r2SCAN gives ordered Ta₀.₅Nb₀.₅MoP₂ [Amm2] a lattice constant a of 3.276 Å, a lattice constant b of 6.492 Å, a lattice constant c of 11.39 Å, a density of 8.082 g/cm³, a mean distance to the nearest neighbour of 2.476 Å and a shortest distance from Nb to its first shell of neighbours of 2.504 Å.
PBEsol gives CrMoC₂Te₂ [P2/m] a lattice constant a of 5.426 Å, a lattice constant b of 3.131 Å, a lattice constant c of 6.093 Å, a density of 7.311 g/cm³, a mean distance to the nearest neighbour of 2.155 Å and a β of the conventional cell of 110.4 °.